Task: estimate the DFT (PBE) result for the (11-20) surface plane of Ti4C3N (No. 166) (7.6 Å thick layer) (remark: doubtful: it includes the strain energy of another functional's geometry).
Answer: γ_surf 3.53 J/m^2